| Compound | Space group | Functional | Solar-weighted absorptance of a planar surface [%] | Q_LSP (−ε′/ε″) at 633 nm | Reflectivity at 633 nm [%] | Light transmittance τ_v of a layer of thickness 10 nm under daylight illumination [%] |
|---|---|---|---|---|---|---|
| CaPdCd | No. 62 | r²SCAN | 33 | 0.79 | 67 | 37 |